monoclinic HfO2 (P21/c), F on O's site next to La on Hf's site, charge -2, on the O site with 3 Hf at 2.04 to 2.14 Å, atom: F with 3 Hf at 2.07 to 2.74 Å, 2 O at 2.29 to 2.44 Å and 1 La at 2.42 Å, part of the defect by r2SCAN meta-GGA => net Bader charge on F in the ground state -0.82 e